Simulation summary

crystal, symmetry, system, theory, remark, result, experiment
NaCl-type AgI, -, -, r2SCAN meta-GGA, -, a-axis length 6.126 Å; D_calc 6.783 g/cm³; mean nearest-neighbour (NN) spacing 3.063 Å; mean bond length at the I site for 6-fold coordination 3.063 Å, AgI (phase not stated): density 5.71 g/cm³ (298 K)
ScInSe2, P63/mmc, -, r2SCAN meta-GGA, -, formation energy -1.37 eV atom⁻¹, -
Zr4CdGa, I422, +1% [110] uniaxial strain, r2SCAN meta-GGA, -, cell volume per atom 21.5 Å³ per atom, -
TiNbCN, P21/m, -, r2SCAN meta-GGA, -, density of electronic states g(E) within roughly 0.2 eV on either side of the Fermi level 0.319 states/eV per atom, -
Ag8SF6, R-3, "+1.5% biaxial strain in (10-10), no Poisson relaxation", r2SCAN meta-GGA, -, E_strain 3.154 meV/atom; mean biaxial stress (tension positive) 2.039 GPa, -
KRbZnSe2, Ima2, -, N12, -, compression modulus 20 GPa, -
Sc4N3, Pm-3m, -, HSE06 hybrid DFT, -, compression modulus 178 GPa, -
Sc2RuIr, Fm-3m, -, PET-OMAD-S (machine-learned potential), without LO-TO splitting, highest Γ-point phonon frequency 272 cm-1, -
PtAl7, P2/m, -, r2SCAN meta-GGA, -, bulk resistivity at room temperature 9.5 μΩ-cm, -
TiNbMo4, P-3m1, -, DFT (PBEsol), without LO-TO splitting, highest Γ-point phonon frequency 307 cm-1, -
GaO, Immm, pressure: 4 GPa, evGW0@r2SCAN, -, computed lowest direct bandgap 4.108 eV, -
SrAgPO4, Cmcm, -, DFT (PBEsol), -, ε∞ (isotropic average) 3.506; directionally averaged long-wavelength refractive index 1.872, -
MgMnCo2, P4/mmm, biaxially strained by -0.75% in the (001) plane, HSE03, doubtful: it relaxed to a cell whose proportions differ from the given one's by over 8%; without LO-TO splitting, highest Γ-point phonon frequency 249 cm-1, -
TaWNb4, Cmmm, -, PET-OMat-S (machine-learned potential), -, compression modulus 188 GPa, -
GaAl2P3, P3m1, "-2.4% [0001] uniaxial strain, lateral dimensions fixed", DFT (PBEsol), -, computed band-gap energy 1.25 eV, -
MgCdHg2S4, P3m1, -, DFT (PBEsol), without LO-TO splitting, highest Γ-point phonon frequency 346 cm-1, -